Computed values

r2SCAN+rVV10 with HSE06 band edges run on Al4Sb3As (P-43m), W on Al's site, an ordered alloy finished: most positive stable charge state = 1 e, lowest thermodynamically stable charge state = 0.00 e
r2SCAN with HSE06 band edges run on HfZrO4 (P21), Zn on Zr's site, an ordered alloy (remark: a further charge may be stable) finished: most positive stable charge state = 0.00 e, lowest thermodynamically stable charge state = -2 e
DFT-HSE06 run on Al2SbAs (P-4m2), Te_Sb, alloy with ordered site occupancies (remark: this method missed its lab check) finished: most positive stable charge state = 1 e, lowest thermodynamically stable charge state = 0.00 e
DD-RSH-CAM run on rhombohedral BaTiO3, Nb_Ti (remark: a further charge may be stable; this method missed its lab check) finished: most positive stable charge state = 1 e, lowest thermodynamically stable charge state = 0.00 e